## clean Si(100)-p(2×2) with buckled dimers, surface Si atom (bonded to 3 Si, and to Hf of the adsorbate; 0.2 Å below the adsorbate-free surface's top heavy atom; one of 2 alike) beside the adsorbed product of the step HfCl4 → HfCl3* + Cl*, surface coverage 0.85 nm⁻²
r²SCAN+rVV10 results
remark: the product may have lower forms
shortest Si–Si bond length: 2.37 Å
max. Si-Si bond distance: 2.40 Å
interatomic distance of the Si-Hf bond (substrate to adsorbate): 2.73 Å